First-principles data

* the gas-phase dissociative electron attachment e⁻ + SiH(OEt)2 → SiH(OEt) + OEt⁻: PBE0-D3(BJ)//ωB97X-D3(BJ) (remark: not checked against measurements) E_th (thermochemical, 0 K) 1.81 eV
* MoOBr4 adsorbed on Si-terminated Mo3Si(110): rev-vdW-DF2 (remark: this method missed its lab check) E_ad (negative = bound) -3.80 eV, formation energy (reference phases: Mo(s), HBr(g), H2O(g), H2(g)) -4.84 eV
* CHCCHC* + O* -> CCHCC* + OH* on Co (0001): optB88-vdW//rev-vdW-DF2 (remark: the same calculation in rev-vdW-DF2 missed its lab check) energy barrier measured from the isolated adsorbed reactants 1.61 eV
* a-InZnO (In:Zn = 5:1), O atom (neighbours In at 2.10 Å (which has 5 O), In at 2.12 Å (5 O), In at 2.15 Å (6 O); 2.96 Å from the defect) at an O vacancy (charge +1; the missing O was bonded to 3 In; nearest metals In at 1.9 Å, In at 2.0 Å, In at 2.1 Å, In at 3.5 Å and In at 3.8 Å): HSE06 on r2SCAN geometries (remark: not checked against measurements; a learned potential made the glass; it may ionize in a larger cell; this form is never the stable one in HSE06) oxygen-17 isotropic hyperfine coupling (HFC) -38.9 MHz, smallest-magnitude principal component of the oxygen-17 hyperfine interaction -30.6 MHz, ¹⁷O HFC tensor principal value of intermediate magnitude -30.8 MHz, largest-magnitude principal value of the ¹⁷O hyperfine tensor -55.4 MHz
* monoclinic hafnium oxide [P2_1/c, #14], In–vacancy defect pair (In_Hf–V_O), charge 0, spin 1/2, on the O site with 3 Hf at a mean 2.08 Å, about C1 symmetry, nucleus: O with 2 Hf at 2.01 to 2.09 Å and 1 In at 2.12 Å, 2.12 Å from the atom with the most spin: HSE06 hybrid DFT (remark: this charge is never the stable one) PAW-sphere p spin population of the atom 0.033 electrons
* zinc-blende AlAs [F-43m], F on As's site, neutral, F relaxed off the site, like an interstitial beside a vacancy, 1e20 defects/cm³, 300 K, relaxation-time approximation: PBEsol (partly with r2SCAN force constants) + T-matrix and Boltzmann transport (remark: the same calculation in r2SCAN missed its lab check) phonon frequency at 50% thermal conductivity accumulation 1.3 THz, phonon mean free path at 50% cumulative thermal conductivity 340 nm
* IGZO (InGaZnO4) [P2/m, #10], Al–N defect pair (Al_Zn–N_O), Ga and Zn ordered in rows, charge 0, on the O site with 2 Ga at 1.89 to 1.90 Å and 2 Zn at 1.99 to 2.34 Å, atom: Ga with 1 N at 1.89 Å and 3 O at 1.89 to 1.90 Å, 1.9 Å from the defect: r2SCAN meta-GGA Ga Bader charge q (ground state) 1.81 e, Bader charge difference Δq of Ga (defective minus pristine crystal) -0.12 e
* Al2O3 [R-3c], corundum-type structure, in biaxial tension in (0001), equal strains in the plane, free along its normal: r2SCAN meta-GGA average biaxial true stress at 12% equibiaxial strain 48.2 GPa, average biaxial true stress at 14% equibiaxial strain 52.1 GPa